First-principles data

1. single gas-phase pair of neutral La and Re atoms, lowest-energy electronic solution found, vs. two non-interacting atoms: scalar-relativistic Hartree-Fock (remark: not checked against measurements) energy relative to the separated atoms at R = 0.4 Å 8857.0 eV, energy relative to the separated atoms at R = 0.45 Å 6146.9 eV, energy relative to the separated atoms at R = 0.5 Å 4421.4 eV, energy relative to the separated atoms at R = 0.6 Å 2438.7 eV, energy relative to the separated atoms at R = 0.7 Å 1402.5 eV, energy relative to the separated atoms at R = 0.8 Å 837.2 eV